Computed values

KCuTe [P63/mmc], (11-20) surface, 11.0 Å film / r²SCAN+SOC / surface energy per unit area 0.38 J/m^2
HgCd2S3(11-20) surface [P3m1, #156], 8.3 Å slab / PET-OMAD-S (machine-learned potential) / surface energy per unit area 0.34 J/m^2
Ru3Nb(0001) surface [P63/mmc, #194], 4.3 Å slab / SevenNet-l3i5 (machine-learned potential) / surface energy per unit area 1.92 J/m^2
Ni3CuAl2 [P4/mmm], (110) surface, 6.1 Å film / MS-B86bl (remark: doubtful: it includes the strain energy of another functional's geometry) / surface energy per unit area 1.74 J/m^2